DFT results

formula	space group	method	TN [K]	magnetic ordering temperature in the mean-field approximation [K]	asymptotic Curie temperature [K]	magnon bandwidth [meV]	highest magnon speed [km s⁻¹]	slowest magnon speed [km s⁻¹]
CuSnTeO6	C2/c	r²SCAN+U	8.6	16	-13	9.3	7.5	1.2